Simulation summary

Formula & Space group & Theory & Density [g/cm³] & Energy above competing phases [meV/atom] & Cohesive energy [eV/atom] \\
\hline
CuGaGe2P4 & P-42m & r2SCAN meta-GGA & 4.32 & 18 & 3.74 \\